Computed values

- CuC$_8$H$_{16}$S$_4$Br (space group No. 79): r2SCAN+rVV10 shifted to the HSE06 gap long-wavelength refractive index 1.84, ion-clamped dielectric constant 3.38, refractive index at 589 nm 1.87, Δn(λ → ∞) 0.014, Δn(589 nm) 0.016, Abbe number 36